When orthorhombic CrB(100) (7.2-Å-thick slab) is calculated with PBEsol (remark: doubtful: the cells may be in different spin or electronic states, so their differences needn't come from the stated change), the work function is 4.60 eV. As measured, CrB (Cmcm) has a work function of 3.03 eV (298 K).

When the (10-10) facet of lithium barium magnesium silicide (Li<sub>2</sub>BaMg<sub>2</sub>Si<sub>2</sub>) (R-3m, #166) (5.2-Å-thick slab) is calculated with r2SCAN, the work function is 2.68 eV.

We ran PBEsol on a thin (101)-oriented layer of intermetallic Ta<sub>5</sub>Nb<sub>2</sub> (~10 Å slab cut parallel to {710} of the cubic parent structure, with Ti occupying the outermost Ta sites) and found that its work function is 3.58 eV.

When the (0001) facet of hafnium germanide (HfGe<sub>2</sub>) (P6<sub>2</sub>22, #180) (7.0-Å-thick slab) is calculated with HSEsol, the work function is 3.84 eV.

We ran rev-vdW-DF2 on a thin (110)-oriented layer of intermetallic MgY<sub>2</sub>Ag (thickness ~10 Å, Cu replacing the outermost Ag atoms) and found that its work function is 3.65 eV.

When the (101) surface of Ca5Mg4Al (P4/mmm) (7.6 Å film) is calculated with LDA, the work function is 3.05 eV.

We ran PBEsol on a thin (001)-oriented layer of intermetallic WCr (thickness ~12 Å, V replacing the outermost W atoms) (remark: doubtful) and found that its work function is 3.68 eV.

We ran WC on the (100) surface of TiPtSi2 (Pmn21) (6.0 Å film) and found that its work function is 4.62 eV.

When the (11-20) facet of zirconium cobalt phosphide (ZrCo<sub>2</sub>P<sub>2</sub>) (P-3m1, #164) (5.4-Å-thick slab) is calculated with MS-PBEl, the work function is 4.16 eV.

When the (100) surface of Mg2ScSn3 (Cmmm) (9.0 Å film) is calculated with LDA, the work function is 4.07 eV.

When Cu<sub>2</sub>GaAsSe<sub>4</sub>(100) (I-42m, #121) (8.5-Å-thick slab) is calculated with r2SCAN, the work function is 4.78 eV.

We ran PBEsol on intermetallic NbW<sub>2</sub>(10-10) (P-3m1, #164) (7.8-Å-thick slab) and found that its work function is 4.36 eV.

We ran HSE06 on the (001) surface of NbRh (P2/m) (18.0 Å film) and found that its work function is 4.37 eV.

When intermetallic Pd<sub>4</sub>Cu<sub>5</sub>(110) (I4/mmm, #139) (11.3-Å-thick slab) is calculated with r2SCAN, the work function is 4.78 eV.

We ran HSE06 on the (11-20) surface of Nb2BAs (P63/mmc) (5.0 Å film) and found that its work function is 4.23 eV.

We ran HSE06 on the (101) surface of Y5Au4Al (P4/mmm) (7.0 Å film) and found that its work function is 3.42 eV.

When a thin (110)-oriented layer of intermetallic MgZrZn<sub>2</sub> (thickness ~9 Å, Li replacing the outermost Mg atoms) is calculated with PBEsol, the work function is 3.81 eV.

We ran AM05 on intermetallic La<sub>3</sub>Co(001) (Pnma, #62) (13.0-Å-thick slab) and found that its work function is 1.59 eV.

We ran HSE06 on intermetallic Ta<sub>7</sub>V<sub>6</sub>(10-11) (R-3m, #166) (4.3-Å-thick slab) and found that its work function is 4.05 eV.

We ran r²SCAN+D3(BJ) on the (110) surface of Ca2ZnGa6 (C2/m) (20.1 Å film) and found that its work function is 3.26 eV.

When intermetallic Nb<sub>2</sub>RhCo<sub>2</sub>(100) (P4/mbm, #127) (6.7-Å-thick slab) is calculated with HSE06, the work function is 3.98 eV.

When the (001) surface of MnIr2Ni6 (P-1) (21.6 Å film) is calculated with PBEsol (remark: not the ground state), the work function is 4.67 eV.

We ran HSEsol on the (100) surface of Au2InSn (Pmmn) (8.5 Å film) and found that its work function is 4.48 eV.

We ran r2SCAN on the (001) surface of V2Pd5 (C2/c) (10.5 Å film) and found that its work function is 4.28 eV.

When the (110) facet of scandium telluride (ScTe) (P4/nmm, #129) (5.6-Å-thick slab) is calculated with BEEF-vdW, the work function is 3.86 eV.

When intermetallic Mg<sub>8</sub>Rh<sub>2</sub>Au(001) (C2/m, #12) (18.5-Å-thick slab) is calculated with BEEF-vdW, the work function is 3.78 eV.

We ran HSE06 on the (010) surface of Sr2ZnAl3 (Cm) (9.4 Å film) and found that its work function is 3.39 eV.

When the (110) surface of Ti2VFe (P4/mmm) (4.1 Å film) is calculated with HSE03, the work function is 4.12 eV.

We ran r²SCAN+SOC on intermetallic Pt<sub>2</sub>Pd<sub>3</sub>Zn<sub>2</sub>(100) (C2/m, #12) (13.1-Å-thick slab) and found that its work function is 4.77 eV.

We ran HSE06 on intermetallic NbRu<sub>2</sub>Fe(110) (P4/mmm, #123) (8.8-Å-thick slab) and found that its work function is 4.62 eV.

When a thin (10-10)-oriented layer of Y<sub>3</sub>Sb<sub>2</sub>Te (parent-cubic {211} orientation, with a thickness of about 11 Å) is calculated with PBEsol, the work function is 3.77 eV.

We ran r2SCAN on intermetallic Ni<sub>5</sub>Ga<sub>4</sub>Al(110) (P4/mmm, #123) (8.2-Å-thick slab) and found that its work function is 4.84 eV.